First-principles data

Task: estimate the LAK on r²SCAN geometries result for an H atom (of a hydroxyl; nearest O at 0.978 and 2.33 Å; its O has Ga at 1.97 Å (which has 5 O), In at 2.22 Å (6 O), In at 2.48 Å (6 O)) at an O vacancy holding two H (charge +2; as one H on metal and a hydroxyl; the missing O was bonded to 2 In and 2 Zn; nearest metals Zn at 1.7 Å, Zn at 1.9 Å, In at 2.9 Å, In at 3.4 Å and Ga at 3.5 Å) in a-InGaZnO₄ obtained at a quenching rate of 270 K ps⁻¹ (remark: such values missed their lab check, which had only other elements; a learned potential made the glass; includes a lasting rearrangement of the glass).
Answer: quadrupolar coupling C_Q(²H) 0.262 MHz and quadrupole asymmetry parameter η 0.03

Q: What does PBEsol ΔSCF on r²SCAN+rVV10 geometries give for an Al atom (bonded to 2 C, and to O of the surface) of intact adsorbed AlMe3 on dried a-SiO₂ with strained, exposed Si atoms and 1.4 free OH groups per nm² (coverage 0.69 per nm²) (remark: its lab check passed, but had no case like this; one small patch, and a learned potential made the glass; the surface is metastable, as it has a lower form; partly dissociated, with a bond stretched by over 18%; its calibration, in a metal, may not carry over; at best metastable, as a reacted form is lower)?
A: The Al 2p3/2 BE (vs. E_vac of the adsorbate-free surface, one-point calibration to experiment) is 80.09 eV.